DFT results

At the r²SCAN level, Sr2MgZn2Sn2(PO4)4 [#1] shows an elastic constant C11 of 82.1 GPa, an elastic constant C12 of 31.2 GPa, an elastic constant C13 of 33.8 GPa, an elastic constant C22 of 67.6 GPa, an elastic constant C23 of 30.7 GPa and an elastic constant C33 of 89.8 GPa.
At the r²SCAN level, Cu2MnSnSeS3 [#8] shows an elastic constant C44 of 33.2 GPa, an elastic constant C55 of 33.2 GPa, an elastic constant C66 of 13.4 GPa, an elastic constant C15 of -0.2 GPa, an elastic constant C25 of 0.4 GPa and an elastic constant C35 of 0.5 GPa.
According to r²SCAN, TiFe4Ga [F-43m] has an elastic constant C11 of 239 GPa, an elastic constant C12 of 105 GPa and an elastic constant C44 of 98.3 GPa.
At the r²SCAN level, ilmenite cadmium metastannate shows an elastic constant C11 of 275 GPa, an elastic constant C12 of 145 GPa, an elastic constant C13 of 98.7 GPa, an elastic constant C33 of 185 GPa, an elastic constant C44 of 34.9 GPa and an elastic constant C14 of 9.6 GPa.
At the r²SCAN level, CrMnCuAu [#119] shows an elastic constant C11 of 168 GPa, an elastic constant C12 of 103 GPa, an elastic constant C13 of 97.4 GPa, an elastic constant C33 of 164 GPa, an elastic constant C44 of 81.3 GPa and an elastic constant C66 of 93.1 GPa.
According to r²SCAN+rVV10, C11H12N4 [#2] has an elastic constant C45 of -1.5 GPa, an elastic constant C46 of -0.9 GPa and an elastic constant C56 of 1.7 GPa.
At the r²SCAN+rVV10 level, MgAl2TeSe3 [P1] shows an elastic constant C45 of -0.6 GPa, an elastic constant C46 of -0.7 GPa and an elastic constant C56 of 1.1 GPa.
At the r²SCAN+rVV10 level, Cu2ZnSnTe3Se [#8] shows an elastic constant C44 of 33.7 GPa, an elastic constant C55 of 33.9 GPa, an elastic constant C66 of 15.1 GPa, an elastic constant C15 of -0.5 GPa, an elastic constant C25 of 0.1 GPa and an elastic constant C35 of 0.1 GPa.